Simulation summary

At the r2SCAN ΔSCF on r2SCAN+rVV10 geometries level, an F atom (bonded to Cl, and to Ti of the surface) of intact adsorbed ClF3 on hydroxylated anatase TiO₂ (001) facet with 4.7 singly coordinated OH groups per nm² (coverage 0.78 per nm²) (remark: not checked against measurements; the real surface's full reconstruction is left out; partly dissociated, with a bond stretched by over 18%) shows an initial-state part of the F 1s BE shift, referenced to F bonded to Cl in gaseous ClF₃, mean over 3 such atoms of 1.10 eV.